Computed values

r²SCAN+U run on monoclinic BaMnP2O7 (P21/c, no. 14) finished: Ba RMS displacement per axis at 298 K = 0.094 Å, Mn RMS displacement per axis at 298 K = 0.093 Å, P RMS displacement per axis at 298 K = 0.080 Å, O RMS displacement per axis at 298 K = 0.110 Å
r²SCAN + spin-orbit coupling run on rhombohedral ScInSe2 (R3m, no. 160), electron transport (remark: The undoped crystal's own electrons and holes change the coefficient by 10 μV/K or more up to 10¹⁹ per cm³ at 300 K, up to 10²⁰ at 600 K and up to 10²⁰ at 900 K, and the second set's often at heavier doping and lower temperature too. Those values hang on the gap, and on giving electrons and holes the same relaxation time. r2SCAN usually makes a gap too narrow. HSE06 gives these bands a gap of 0.36 eV) finished: 900 K Seebeck coefficient when doped to 1e+18 carriers per cubic centimeter = -2 μV K⁻¹, 900 K Seebeck coefficient when doped to 1e+19 carriers per cubic centimeter = -22 μV K⁻¹, 900 K Seebeck coefficient when doped to 1e+20 carriers per cubic centimeter = -160 μV K⁻¹, 900 K Seebeck coefficient when doped to 1e+21 carriers per cubic centimeter = -120 μV K⁻¹
r²SCAN+U run on AgCrO2F2 (P21/m) (remark: without LO-TO splitting) finished: highest optical phonon frequency at Γ = 832 cm⁻¹
r²SCAN + spin-orbit coupling run on B2 TiRu (Pm-3m) (remark: The undoped crystal's own electrons and holes change the coefficient by 10 μV/K or more up to 10²¹ per cm³ at 300 K, up to 10²¹ at 600 K and up to 10²¹ at 900 K, and the second set's often at heavier doping and lower temperature too. Those values hang on the overlap, and on giving electrons and holes the same relaxation time. HSE06 gives these bands no gap) finished: intrinsic Seebeck coefficient at room temperature = 3 μV K⁻¹, intrinsic Seebeck coefficient at 600 K = 7 μV K⁻¹, intrinsic Seebeck coefficient at 900 K = 10 μV K⁻¹
r²SCAN + spin-orbit coupling run on tetragonal BaScSe2F (P4/mmm, no. 123) finished: undoped thermopower S at 600 K with relaxation time inversely proportional to the DOS = -153 μV K⁻¹, undoped thermopower S at 900 K with relaxation time inversely proportional to the DOS = -181 μV K⁻¹
r²SCAN + spin-orbit coupling run on collinsite (Ca2Mg(PO4)2·2H2O), valence-band holes finished: (PF/τ)_max (300 K) = 6.9 ×10¹⁰ W/(m K² s), (PF/τ)_max (600 K) = 11 ×10¹⁰ W/(m K² s), (PF/τ)_max (900 K) = 13 ×10¹⁰ W/(m K² s)
DFT (r2SCAN) run on hexagonal TmCuSn (P63/mmc, no. 194) finished: elastic bulk modulus = 80 GPa
DFT (r2SCAN) run on orthorhombic praseodymium indate (Pnma, no. 62), at T = 600 K finished: median MFP of heat-carrying phonons = 16 nm, median velocity of the phonons responsible for heat conduction = 2.7 km s⁻¹, median lifetime of heat-carrying phonons = 5.5 ps